When MgZn11Ga [C2/m] is calculated with r2SCAN, the ratio of absorption cross-section to particle volume for a small sphere suspended in water at wavelengths of 400 to 700 nm is 5.4 μm²/μm³ and the ratio of absorption cross-section to particle volume for a small sphere suspended in water at wavelengths of 700 to 1350 nm is 1.5 μm²/μm³.
We ran r²SCAN+rVV10 on In15Bi4Sb [P4/mmm] and found that its ratio of absorption cross-section to particle volume for a small sphere suspended in water at wavelengths of 400 to 700 nm is 7.3 μm²/μm³ and its ratio of absorption cross-section to particle volume for a small sphere suspended in water at wavelengths of 700 to 1350 nm is 1.5 μm²/μm³.